{"compound": "(011)-oriented Ag2ZnSiO4 surface", "space_group": "No. 7", "system": "outermost layer half a plane of Ag, subsurface Ag and O and, on the other side, outermost layer half a plane of Ag, subsurface ZnO", "method": "DFT (r2SCAN)", "mean surface energy [J/m²]": 0.68, "filled surface states above valence top [eV]": 0.19, "mean tensile surface stress averaged over directions [N/m]": -0.5}
{"compound": "Laves phase U2Fe3Ge", "space_group": "P63/mmc", "system": "(10-10) surface, ending in 2 Ge over 2 Fe and, on the other side, ending in 2 Fe over U2Fe", "method": "DFT (r2SCAN)", "mean surface energy [J/m²]": 1.86, "mean tensile surface stress averaged over directions [N/m]": 0.5}
{"compound": "Sc2Mg2Ag intermetallic", "space_group": "No. 139", "system": "(103) facet, outermost layer Ag, subsurface Sc and, on the other side, outermost layer Sc, subsurface Mg", "method": "DFT (r2SCAN)", "mean surface energy [J/m²]": 1.19, "mean tensile surface stress averaged over directions [N/m]": 0.7}
{"compound": "Ca2ZnAl3", "space_group": "Cm", "system": "(001) surface, ending in CaAl over Al and, on the other side, ending in Ca over Zn", "method": "DFT (r2SCAN)", "mean surface energy [J/m²]": 0.74, "mean tensile surface stress averaged over directions [N/m]": 0.0}
{"compound": "(11-1)-oriented Cu2ZnSiTeS3 surface", "space_group": "No. 8", "system": "outermost layer half a plane of Zn, subsurface S", "method": "DFT (r2SCAN)", "mean surface energy [J/m²]": 0.48, "mean tensile surface stress averaged over directions [N/m]": -0.2}
{"compound": "ScZrAu2Ga2 intermetallic", "space_group": "No. 187", "system": "(10-10) facet, outermost layer half a plane of Au, subsurface 2 Ga and, on the other side, outermost layer half a plane of Au, subsurface ScZr", "method": "DFT (r2SCAN)", "mean surface energy [J/m²]": 1.77, "mean tensile surface stress averaged over directions [N/m]": 1.8}
{"compound": "Ti6Sn2P", "space_group": "P-62m", "system": "(0001) surface, ending in Ti3P over Ti3Sn2 and, on the other side, ending in Ti3Sn2 over Ti3P", "method": "DFT (r2SCAN)", "mean surface energy [J/m²]": 2.03, "mean tensile surface stress averaged over directions [N/m]": 0.6}
{"compound": "YAl7N8", "space_group": "Cm", "system": "(001) surface, ending in YAlN2 over Al2N2 and, on the other side, ending in Al2N over N", "method": "DFT (r2SCAN)", "mean surface energy [J/m²]": 1.62, "filled surface states above valence top [eV]": 0.61, "empty surface states below conduction bottom [eV]": 1.57, "mean tensile surface stress averaged over directions [N/m]": 0.5}